DFT results

Task: estimate the HISS result for interstitial N near the interface of SiO2 on Si3N4 (3.1 Å into the amorphous Si3N4 from interface 1, bonded to 1 N + 2 Si at charge +1, bonded to 3 Si at charge -3) (remark: one site in one model; the same calculation in HSE06 missed its lab check).
Answer: thermodynamic transition level ε(+1/0) relative to the valence band maximum of amorphous Si3N4 1.21 eV, thermodynamic transition level ε(0/-1) relative to the valence band maximum of amorphous Si3N4 2.04 eV and thermodynamic transition level ε(-1/-3) relative to the valence band maximum of amorphous Si3N4 3.90 eV